First-principles data

Q: What does GW (G₀W₀@r²SCAN) give for rhombohedral In₄Al₃PAs₆ in R3m, rhombohedral?
A: The calculated smallest direct gap is 1.272 eV.

Task: estimate the optB86b-vdW result for zinc-blende GaSb in F-43m (+1% biaxial strain in the (001) plane).
Answer: volume 29.6 Å³ per atom

Task: estimate the PET-MAD-S 1.6 (machine-learned potential) result for rhombohedral ScAl₃N₄ in R3m, rhombohedral (+0.75% equibiaxial strain in (0001)).
Answer: volume 11.5 Å³ per atom

Task: estimate the LDA result for CdZrNi2 in P4/mmm (remark: without LO-TO splitting).
Answer: top optical phonon 224 cm⁻¹

Q: What does evGW0@r²SCAN give for tetragonal MgIn₂SnAs₄ in I4̄2m, tetragonal (ε_biax = +1.5% in the (001) plane, all other strains zero)?
A: The calculated smallest direct gap is 0.697 eV.

Q: What does PBEsol give for tetragonal V₈Au in I4/mmm, tetragonal (+2% equibiaxial strain in (001))?
A: The volume is 13.6 Å³ per atom.

Q: What does rVV10 give for Cr2Se3S in Cm (remark: doubtful)?
A: The bulk modulus is 40 GPa.

Q: What does TASK give for rhombohedral Ti₂Pt₂GeSi in R3m, rhombohedral (uniaxially strained by -2.25% along [0001], zero transverse strain)?
A: The calculated smallest direct gap is 1.615 eV.